Computed values

HSE06 run on Ru2IrCuAl2 (F222) finished: energy of formation = -0.16 eV per atom
r2SCAN run on BiCdInTe (R3m, No. 160) (remark: without LO-TO splitting) finished: top optical phonon = 152 cm⁻¹
HSE06 run on C₅MoSi₂W₂ (P3m1, No. 156) finished: energy of formation = 0.39 eV per atom
SevenNet-0 (machine-learned potential) run on P₂ScTi (P4/mmm, No. 123) finished: volume = 17.2 Å³ per atom
r2SCAN+D3(BJ) run on AsClTe (P6₃mc, No. 186), -1.2% uniaxial deformation along [1-100] finished: volume = 26.6 Å³ per atom
PBEsol run on Mo₃Nb₂W (Cmm2, No. 35) finished: resistivity at 300 K = 7.4 μΩ cm
MACE-MPA-0 (machine-learned potential) run on YLuHgO2 (I4mm) (remark: doubtful: it relaxed to a cell whose proportions differ from the given one's by over 8%) finished: shear modulus (Hill average) = 28.79 GPa, Young's modulus (Hill average) = 74.89 GPa, elastic constant C11 = 121.0 GPa, elastic constant C12 = 47.43 GPa, elastic constant C13 = 34.98 GPa, elastic constant C33 = 94.04 GPa
rev-vdW-DF2 run on 3R graphite (C), at a pressure of 1.5 GPa (remark: doubtful: the k-mesh, or the interpolation on it, may be too coarse; without LO-TO splitting) finished: top optical phonon = 1564 cm⁻¹ [observed: C (diamond, Fd-3m) at ambient pressure: highest zone-centre phonon 1332 cm⁻¹ (single crystal, T2g, Raman)]
PET-MAD-S 1.6 (machine-learned potential) run on F₃K₂Na (I4/mmm, No. 139) finished: volume = 16.9 Å³ per atom
r2SCAN+SOC run on Au₃BaSi (I4mm, No. 107) finished: density of states within about 0.2 eV of the Fermi level = 0.389 states/eV per atom
PET-MAD-S 1.6 (machine-learned potential) run on GaLa₂Zn (Pmm2, No. 25) (remark: without LO-TO splitting) finished: top optical phonon = 160 cm⁻¹
r2SCAN run on Na3As-type Na₃P finished: energy of formation = -0.47 eV per atom [observed: formation enthalpy -0.347 eV/atom (Na3As type)]
PBEsol run on TiZnZr (P4/nmm, No. 129), constrained to the ZrTiCu lattice finished: theoretical band gap = 0.00 eV
PBEsol run on B4P2AsSb (P-4m2) (remark: doubtful) finished: mean electronic relative permittivity = 10.32, mean lattice thermal conductivity at 300 K = 194.3 W/(m K), lattice thermal conductivity across the c axis at 300 K = 237.5 W/(m K), lattice thermal conductivity along the c axis at 300 K = 108.0 W/(m K), mean lattice thermal conductivity at 300 K with a single isotope of each element = 233.2 W/(m K), long-wavelength refractive index (mean over directions) = 3.212
LDA run on Ga₄HgP₄S (R3m, No. 160) finished: mean electron mass = 0.09 electron masses
SevenNet-l3i5+D3(BJ) (machine-learned potential) run on F (Fmmm, No. 69), at a pressure of 1 GPa (remark: doubtful: it relaxed to a cell whose proportions differ from the given one's by over 8%) finished: lowest optical phonon at the zone centre (negative if imaginary) = -139.5 cm⁻¹
PBEsol run on AsB₂Sb (P-4m2, No. 115), under +4.5% shear between [100] and [001] (remark: without LO-TO splitting) finished: top optical phonon = 680 cm⁻¹
PET-OMAD-S (machine-learned potential) run on AuSbSr₂ (Fm-3m, No. 225) finished: volume = 29.1 Å³ per atom
PBEsol run on Ba₂O₆SnZr (Fm-3m, No. 225) finished: volume = 14.3 Å³ per atom
PET-OMat-S (machine-learned potential) run on NaSbTe2 (P4mm) finished: volume = 33.1 Å³ per atom
HISS run on AlMo₅ (Cmmm, No. 65), constrained to the Nb₅Al lattice finished: density of states within about 0.2 eV of the Fermi level = 0.688 states/eV per atom
HSE06 run on Al₃Ir₂ (P-3m1, No. 164) (remark: without LO-TO splitting) finished: top optical phonon = 373 cm⁻¹
r2SCAN+D3(BJ)-ATM run on Cl₅Cs₂Ga (I4mm, No. 107) finished: energy of formation = -1.93 eV per atom
HSE06 run on BaNaNb₂O₆ (P4/mmm, No. 123) finished: energy of formation = -2.75 eV per atom